R3m InGaZnO4 with Ge substituted for 4% of the Ga atoms (4.9×10²⁰ cm⁻³), host crystal with unmixed Ga and Zn layers at its undoped r2SCAN lattice constants, regularly spaced neutral dopants, without spin-orbit effects; LAK on r2SCAN geometries (remark: not checked against measurements); folding-corrected band slope dE/dk at the Fermi surface relative to the undoped band's: 1.01; Bloch spectral weight of the unfolded band at the Fermi level EF: 98 %; projection of the band onto Ge atoms at the Fermi surface: 1.5 %; projection of the pristine host band onto the atom the dopant replaces, at the Fermi surface: 0.7 %
Ce-substituted cubic SrTiO3 (Pm-3m) ([Ce] = 6.2×10²⁰ cm⁻³, 3.7% of Ti sites), periodically doped with neutral impurities, r2SCAN cell parameters from before doping, excluding SOC; r2SCAN meta-GGA (remark: not checked against measurements; forms that distort the whole host were lower); folding-corrected conduction band slope dE/dk relative to the undoped band's, at the energy one electron per dopant would fill up to: 1.01; spectral weight retained by the unfolded CB at the energy that one electron per dopant would fill it to: 75 %; site-projected CB weight on Ce (at the filling level for 1 electron/dopant): 0.2 %; pre-doping CB weight on the replaced atom at EF for 1 e⁻ per dopant: 3.6 %